Calculated properties

TASK run on an S vacancy with added F near the interface of amorphous HfO2 on monolayer MoS2, 1.5 Å into the monolayer MoS2 from interface 1 (remark: one site in one model; the same calculation in HSE06 missed its lab check) finished: defect level (+1/0) above the valence band edge of monolayer MoS2 = 1.36 eV
HISS run on an S vacancy near the interface of amorphous Al2O3 on monolayer MoS2, 1.5 Å into the monolayer MoS2 from interface 1, at a site bonded to 3 Mo (remark: one site in one model; the same calculation in HSE06 missed its lab check) finished: defect level (+1/0) above the valence band edge of monolayer MoS2 = 0.07 eV
TASK run on V_Mo in the near-interface region of amorphous SiO2 on a MoS2 monolayer, in monolayer MoS2, 3.1 Å from interface 2, coordinated by 6 S (remark: one site in one model; the carrier is trapped on other atoms nearby; the same calculation in HSE06 missed its lab check) finished: defect level (-1/-2) above the valence band edge of monolayer MoS2 = 1.37 eV